revPBE predicts that a two-dimensional (2D) nanosheet of MoSnHfS6 (remark: doubtful: it includes the strain energy of another functional's geometry) has an E_mix (reference: HfSn2S6 and HfMo2S6 sheets of the same type) of 19.93 meV per atom.